crystal & space group & case & method & shortest Cl-Ag distance [Å] & distance of Cl from the nearest ideal Ag site [Å] \\
\hline
Ag & Fm$\bar{3}$m & Cl interstitial, lowest-energy site, Cl coordinated by 6 Ag & r²SCAN & 2.50 & 2.05 \\